{"compound": "regular C-C bond with added NH near the interface of SiO2 on the polar faces of 4H-SiC (model 4)", "system": "1.1 Å deep in 4H-SiC, interface 1, Si-face (0001) 4H-SiC/SiO2", "method": "HISS", "remark": "one site in one model; shallow levels aren't counted; a lower structure may be missing; the defect moves or rebonds away from this site; its depth differs with its charge", "q(EF = E_VBM), 4H-SiC [e]": 2, "thermodynamically stable charge state with the Fermi level at the 4H-SiC CBM [e]": 0.00}